Simulation summary

Task: estimate the MACE-MPA-0 (machine-learned potential) result for LaLuGa₂O₆ (P4/mmm).
Answer: lowest Γ-point phonon frequency excluding acoustic modes (imaginary reported as negative) -260.8 cm-1

Q: What does MACE-MPA-0 (machine-learned potential) give for ordered In₀.₅Ga₀.₅P (Pmn2₁) (-2.25% biaxial strain in the (001) plane, other dimensions held)?
A: The strain energy is 12.57 meV/atom and the ⟨σ_∥⟩ (tension positive) is -3.932 GPa.

Task: estimate the PBE+D3(BJ) result for Pt₃SSe₃Te₂ (P3m1) (+0.5% biaxial strain in the (0001) plane).
Answer: V/N 20.8 Å^3/atom

Q: What does PBEsol give for sodium arsenide (Fm3̄m) (-1.5% uniaxial strain along [110], other dimensions held)?
A: The strain energy is 1.462 meV/atom and the uniaxial stress (+ tensile, − compressive) is -0.893 GPa.

Q: What does GFN1-xTB (tight binding) give for Ti₅Nb₂C₃N₄ (R3m) (at 16 GPa) (remark: doubtful: the cell isn't fully relaxed)?
A: The V/N is 8.3 Å^3/atom.

Q: What does r2SCAN give for La2Y2Lu2O9 (P3m1)?
A: The V/N is 14.2 Å^3/atom.

Q: What does PBE give for Ag₂PbGeS₄ (C2/m)?
A: The mean bond length between the Ag site and its 6 nearest neighbours is 2.722 Å.

Task: estimate the LDA result for AgCuAl (P3m1) (at 6 GPa).
Answer: V/N 13.5 Å^3/atom